Calculated properties

theta-aluminium oxide, Mg_Al-H_i, charge -1, spin 1/2, on the Al site with 6 O at a mean 1.93 Å, about C1 symmetry, nucleus: O with 3 Al at 1.77 to 1.87 Å, 2.26 Å from the atom with the most spin
functional: r2SCAN on HSE06 geometries
remark: this charge is never the stable one; in a test radical the isotropic part was over 25% off the all-electron value
¹⁷O isotropic hyperfine coupling constant: -35.3 MHz
¹⁷O anisotropic HFCC A_aniso (A∥ = A_iso + 2A_aniso): -5.82 MHz

monoclinic hafnium dioxide, Ba_Hf-S_O, charge -1, spin 1/2, on the O site with 3 Hf at a mean 2.08 Å, about C1 symmetry, nucleus: O with 4 Hf at 2.14 to 2.29 Å, 2.89 Å from the atom with the most spin
functional: r2SCAN on HSE06 geometries
remark: this charge is never the stable one; in a test radical the isotropic part was over 25% off the all-electron value
¹⁷O isotropic hyperfine coupling constant: -6.39 MHz
¹⁷O anisotropic HFCC A_aniso (A∥ = A_iso + 2A_aniso): -2.26 MHz

wurtzite zinc(II) oxide (No. 186), Ag_Zn-v_O, charge +2, spin 1/2, about Cs symmetry, nucleus: O with 4 Zn at 1.96 to 1.97 Å, 5.19 Å from the atom with the most spin
functional: r2SCAN on HSE06 geometries
remark: in a test radical the isotropic part was over 25% off the all-electron value
¹⁷O isotropic hyperfine coupling constant: -3.28 MHz
¹⁷O anisotropic HFCC A_aniso (A∥ = A_iso + 2A_aniso): -2.89 MHz

cassiterite (stannic oxide), Sb_Sn-Zn_Sn, charge 0, spin 1/2, about Cs symmetry, nucleus: O with 2 Sn at 2.13 to 2.16 Å and 1 Zn at 2.27 Å, with the most spin
functional: r2SCAN on HSE06 geometries
remark: in a test radical the isotropic part was over 25% off the all-electron value
¹⁷O isotropic hyperfine coupling constant: -93.6 MHz
¹⁷O anisotropic HFCC A_aniso (A∥ = A_iso + 2A_aniso): -116 MHz